Computed values

O diffusion along the Σ13 (510)[001] symmetric tilt grain boundary in fcc Cu
functional: RPBE
remark: the same calculation in r2SCAN missed its lab check
migration activation energy Em of the O interstitial along [001]: 0.31 eV
migration activation energy Em of the O interstitial along [1-50]: 1.20 eV